DFT results

face-centered cubic gold / WC / elastic constant C44 34.55 GPa / Poisson's ratio (Hill average) 0.435 / longitudinal speed of sound in a polycrystal 3.271 km/s / transverse speed of sound in a polycrystal 1.105 km/s / elastic Debye temperature 145.2 K [observed: C44 = 42 GPa (fcc, 298 K), Poisson's ratio = 0.44 (annealed), longitudinal speed of sound = 3240 m/s, or 3.24 km/s (293 K, hard-drawn), transverse speed of sound = 1200 m/s (293 K, hard-drawn), Debye temperature = 165 K (fcc, 0 K, calorimetric)]
ordered Sn$_{0.5}$Ge$_{0.5}$Se$_{0.75}$Te$_{0.25}$ [P4/mmm, tetragonal] / LDA / elastic constant C44 21.56 GPa / Poisson's ratio (Hill average) 0.242 / longitudinal speed of sound in a polycrystal 4.199 km/s / transverse speed of sound in a polycrystal 2.450 km/s / elastic Debye temperature 278.2 K
NbMoNi$_6$ [P$\bar{6}$m2, hexagonal] / MACE-MPA-0 (machine-learned potential) / elastic constant C44 79.66 GPa / Poisson's ratio (Hill average) 0.319 / longitudinal speed of sound in a polycrystal 6.040 km/s / transverse speed of sound in a polycrystal 3.116 km/s / elastic Debye temperature 451.5 K
CuAlSn$_2$O$_6$ [R3, rhombohedral] / rigid-ion Morse (force field) / elastic constant C44 52.62 GPa / Poisson's ratio (Hill average) 0.318 / longitudinal speed of sound in a polycrystal 6.114 km/s / transverse speed of sound in a polycrystal 3.160 km/s / elastic Debye temperature 483.2 K
ordered Sn$_{0.5}$Ge$_{0.5}$O$_2$ [I4$_1$/a, tetragonal] / PET-MAD-S 1.6 (machine-learned potential) / elastic constant C44 33.91 GPa
ordered HgS$_{0.6}$Se$_{0.4}$ [R3m, rhombohedral] / PET-MAD-S 1.6 (machine-learned potential) / elastic constant C44 10.87 GPa
FeCo2PdNi4 [P-4m2] / MACE-MPA-0 (machine-learned potential) / elastic constant C44 126.4 GPa / Poisson's ratio (Hill average) 0.289 / longitudinal speed of sound in a polycrystal 5.938 km/s / transverse speed of sound in a polycrystal 3.234 km/s / elastic Debye temperature 472.9 K
ordered Cs$_3$P$_{0.5}$As$_{0.5}$ [P$\bar{6}$m2, hexagonal] / PET-OMat-S (machine-learned potential) / elastic constant C44 3.38 GPa
ordered In$_{0.4}$Al$_{0.6}$Sb$_{0.4}$As$_{0.6}$ [R3m, rhombohedral] / MACE-MPA-0 (machine-learned potential) / elastic constant C44 19.72 GPa / Poisson's ratio (Hill average) 0.315 / Vickers hardness (empirical estimate) 3.392 GPa / longitudinal speed of sound in a polycrystal 4.253 km/s / transverse speed of sound in a polycrystal 2.208 km/s / elastic Debye temperature 242.1 K
VMoP$_2$ [P$\bar{6}$m2, hexagonal] / MACE-MPA-0 (machine-learned potential) / elastic constant C44 110.2 GPa
PdPtSi [P$\bar{6}$2m, hexagonal] / PET-OMat-S (machine-learned potential) / elastic constant C44 75.95 GPa / Poisson's ratio (Hill average) 0.374 / longitudinal speed of sound in a polycrystal 4.568 km/s / transverse speed of sound in a polycrystal 2.051 km/s / elastic Debye temperature 280.9 K
Li$_3$Ag$_3$PAs [P3m1, trigonal] / MACE-MPA-0 (machine-learned potential) / elastic constant C44 14.48 GPa